DFT results

crystal & space group & case & method & remark & result \\
\hline
Zn-site-doped InGaZnO$_4$ (R3m, Ti/(Ti + Zn) = 6.25 at.%, N_Ti = 7.7×10²⁰ cm⁻³) & - & gallium and zinc occupying different crystal layers, neutral dopant superlattice, r2SCAN cell parameters of the undoped host, SOC excluded & LAK on r2SCAN geometries & not checked against measurements & relative band velocity at E$_F$ (doped/undoped, with the dopant-array band-folding correction) 0.93; spectral weight retained by the unfolded band at E$_F$ 89 %; site-projected band weight on Ti (Fermi surface) 6.1 %; fraction of the band on the replaced host atom prior to doping, at the Fermi surface 0.5 % \\
gas-phase dissociative ionization e⁻ + Mg(NH2)(NEt2) → Mg(NH2) + NEt2⁺ (rearranged) + 2 e⁻ & - & - & ωB97M-V//ωB97X-D3(BJ) & not checked against measurements & 0 K thermochemical threshold energy 8.19 eV \\
quartz (SiO$_2$) & P3$_2$21, No. 154 & interstitial Fe atom, M$_{tot}$ = 3 μ_B at q = -1, M$_{tot}$ = 2 μ_B at q = -2, metastable state at q = -1 & DD-r2SCAN & - & (-1/-2) level relative to the valence band maximum 8.77 eV; (-1/-2) level's depth below the conduction band minimum 1.81 eV \\
amorphous 3:2:1 indium-gallium-zinc oxide & - & In atom (bonded to 5 O and 1 H; to 6 O without the defect; 2.27 Å from the defect) at an O vacancy holding one H (charge +1; as H on metal; the missing O was bonded to 3 In and 1 Ga; nearest metals Ga at 2.1 Å, In at 2.2 Å, In at 2.3 Å, In at 2.6 Å and Zn at 3.6 Å) & r2SCAN meta-GGA & not checked against measurements; a learned potential made the glass; without the cell's charged background, about 0.2 eV higher per unit of positive charge; with the core hole its sign may differ & ΔE$_B$(In 1s, initial state) with respect to the pristine-film In average -0.23 eV; change in the atom's initial-state In 1s binding energy on introducing the defect 0.38 eV \\
amorphous Al$_2$O$_3$ with 7.2 OH per 100 Å² of surface & - & reaction [C4H9O3P]H* + HfCl4 → [C4H9O3P]HfCl3* + HCl at a full inhibitor layer of butylphosphonic acid (bound by BuPO3H2 + OH* → PC4H10O3* + H2O; 5.4 per nm²), less one molecule per cell,, lateral cell area: 1.11 nm² & ωB97M-V//r2SCAN+rVV10 & not checked against measurements; a chelated product may be lower; one patch of a glass that a learned potential made; the reference layer relaxed to a lower form; the slab has a lower form & reaction energy before product desorption, relative to the separated reactants -0.43 eV; reaction energy from the separated reactants to the separated products -0.28 eV \\
amorphous oxide of In and Zn in the atomic ratio 2:1 & - & In atom (bonded to 5 O; to 6 O without the defect; 2.64 Å from the defect) at an O vacancy (charge +2; the missing O was bonded to 3 In; nearest metals In at 2.2 Å, In at 2.4 Å, In at 2.6 Å, In at 3.2 Å and Zn at 3.3 Å) & HSE06 on r2SCAN geometries & such values missed their lab check, which had only other elements; a learned potential made the glass; the sign means little, as η is near 1 & C_Q (e²qQ/h) of ¹¹⁵In -208 MHz \\
gaseous Si(NMe2)3(OEt)⁺ & - & doublet, cation of: tris(dimethylamino)(ethoxy)silane & ωB97X-D3(BJ) & - & stockholder (Hirshfeld) charge on Si 0.52 e; lowest Hirshfeld group charge among the N(CH3)2 ligands 0.02 e; most positive Hirshfeld partial charge on a single N(CH3)2 ligand 0.32 e; ethoxide ligand charge (Hirshfeld) -0.04 e; net Hirshfeld spin population at the Si site 0.01; minimum Hirshfeld fragment spin population ρ$_s$ among the NMe₂ ligands 0.00 \\
L21 Pd$_2$ScAl & - & - & TASK & not checked against measurements; the lattice has imaginary phonons at 295 K in one or more functionals & ρλ at constant λ 9.61 ×10⁻¹⁶ Ω m² \\
short-circuited Pt(111)/wurtzite Al$_{0.67}$Sc$_{0.33}$N(0001)/Pt(111) capacitor & - & 8 cation planes thick, ordered alloy with zigzag chains of the rarer cation, at +1% biaxial strain, fcc Pt strained to fit the film, abrupt single-domain model, planes counted from the interface that the polarization points away from & r2SCAN+rVV10 & not checked against measurements & mean net Bader charge on the cations of cation layer 1 2.23 e; mean net Bader charge on the cations of cation layer 2 2.23 e; mean net Bader charge on the cations of cation layer 3 2.23 e; mean net Bader charge on the cations of cation layer 4 2.23 e; mean net Bader charge on the cations of cation layer 5 2.23 e; mean net Bader charge on the cations of cation layer 6 2.23 e \\
gaseous OsO2 & - & - & PBE0-D3(BJ) & - & electric dipole moment 1.89 D; energy of the highest occupied molecular orbital -7.91 eV; computed HOMO-LUMO energy gap 3.59 eV; ZPE 13.9 kJ/mol; standard molar entropy S°_m(298 K) 283 J/(mol K); strongest infrared absorption peak, harmonic wavenumber 1009 cm⁻¹ \\
the aqueous cleavage of the Zn-O bond of Zn(OH)(H2O)2-OZn(OH)(H2O)2 (a cluster model of an oxide of In, Ga, Zn or Sn, such as IGZO or ITO) by acetic acid & - & 3 further explicit waters, etchant at 1 mol/L, a path on which the metal first binds the new group & PBE0-D3(BJ)/SMD//B3LYP-D4 & this method missed its lab check; includes the metal's uptake of water; the metal may hold too few waters; forms with a further bridge, which can be much lower, were left out & reactant-complex free energy at 25 °C, referenced to the free reactants -35.3 kJ/mol; relative Gibbs energy of TS1 (Zn-O formation, 25 °C, separated reactants taken as zero) -30.8 kJ/mol; Gibbs free energy change from the separated reactants to the bond-intact intermediate bearing a new non-water ligand on the metal center at 25 °C -42.8 kJ/mol; Gibbs free energy of TS2 (Zn–O bond cleavage) relative to the separated reactants at 25 °C -18.9 kJ/mol; Gibbs free energy of the product complex relative to the separated reactants at 25 °C -40.3 kJ/mol \\
4H-SiC & - & Pb incorporated on the Si sublattice, 4H structure, uncharged defect at the h site of the Si sublattice, mean over all directions & r2SCAN + T-matrix and Boltzmann transport & this method missed its lab check; rough, as it's largely extrapolated to long waves & lattice part of the thermal conductivity at room temperature with 1 × 10²¹ defects per cm³ 38.2 W/mK \\